Simulation summary

Within DFT (PBE), the neutral germanium self-interstitial (Geᵢ) in monoclinic ordered Sn₀.₁Si₀.₄Ge₀.₅ (Cm, #8) (supercell size: 30 atoms, reference: pure elements) (remark: doubtful: it includes the strain energy of another functional's geometry) is found to have an E_f of 3.36 eV.

Within r2SCAN+D3(BJ)-ATM+SOC, a neutral selenium antisite on the sulfur site (SeS) (site 2 of 4) in monoclinic Mo₃S₄SeTe (Cm, #8) (supercell size: 27 atoms, reference: pure elements) (remark: doubtful: it includes the strain energy of another functional's geometry) is found to have an E_f of 0.46 eV.

Within rev-vdW-DF2, a neutral B vacancy in AlBAs2 (P-4m2) (32-atom cell, from the pure elements) (remark: doubtful: it includes the strain energy of another functional's geometry) is found to have an E_f of 1.05 eV.

Within DFT (PBE), a neutral oxygen vacancy defect (VO) in α-quartz silica (P3₁21, #152) (supercell of 27 atoms, under silicon-rich conditions) is found to have an E_f of 1.13 eV.

Within DFT (PBEsol), a neutral zirconium antisite on the silicon site (ZrSi) (site 2 of 2) in tetragonal HfZrSi₂O₈ (I4̄m2, #119) (supercell size: 36 atoms, reference: pure elements) is found to have an E_f of 1.62 eV.

Within vdW-DF2, a neutral Hf interstitial in HfMoC (Pnma) (24-atom cell, from the pure elements) (remark: doubtful: it includes the strain energy of another functional's geometry) is found to have an E_f of 7.71 eV.

A neutral W vacancy in WMo3N4 (P-3m1) (32-atom cell, from the pure elements) was studied in PET-OMAD-S (machine-learned potential), where its E_f equals -0.81 eV.

A neutral antimony vacancy defect (VSb) (site 2 of 3) in monoclinic ScSb₃Se₄Te₂ (Cm, #8) (supercell size: 30 atoms, reference: pure elements) was studied in r2SCAN+D3(BJ), where its E_f equals 1.89 eV.

Within optB88-vdW, a neutral gallium antisite on the antimony site (GaSb) (site 5 of 5) in triclinic Ga₆PSb₅ (P1, #1) (supercell size: 24 atoms, reference: pure elements) (remark: doubtful: it includes the strain energy of another functional's geometry) is found to have an E_f of 0.47 eV.

Within rVV10, a neutral arsenic vacancy defect (VAs) in trigonal InAs (indium arsenide) (P3m1, #156) (biaxially strained by +2% in the (0001) plane, supercell of 36 atoms, indium-rich) (remark: doubtful: it includes the strain energy of another functional's geometry) is found to have an E_f of 1.41 eV.

Within MACE-MPA-0 (machine-learned potential), a neutral Cu interstitial in K2MgZnF6 (Fm-3m) (30-atom cell, from the pure elements) is found to have an E_f of 4.17 eV.

A neutral As vacancy in SrCo2As2 (I4/mmm) (25-atom cell, from the pure elements) was studied in DFT (r2SCAN) (remark: doubtful: it includes the strain energy of another functional's geometry), where its E_f equals 3.37 eV.

A neutral sulfur vacancy defect (VS) (site 1 of 3) in monoclinic ordered ZnS₀.₅Se₀.₅ (Cm, #8) (supercell size: 36 atoms, reference: pure elements) was studied in DFT (PBEsol), where its E_f equals 3.63 eV.

Within RPBE, a neutral C-on-N antisite in Cs2FeCdC6N6 (Fm-3m) (32-atom cell, from the pure elements) (remark: doubtful: it includes the strain energy of another functional's geometry) is found to have an E_f of 3.98 eV.

Within MACE-MPA-0 (machine-learned potential), a neutral carbon vacancy defect (VC) in rhombohedral ZrHfCN (R3m, #160) (supercell size: 28 atoms, reference: pure elements) is found to have an E_f of 1.95 eV.

Within DFT (PBE), a neutral aluminum antisite on the indium site (AlIn) in rhombohedral Sc₂InAlO₆ (R3, #146) (supercell size: 40 atoms, reference: pure elements) is found to have an E_f of -3.19 eV.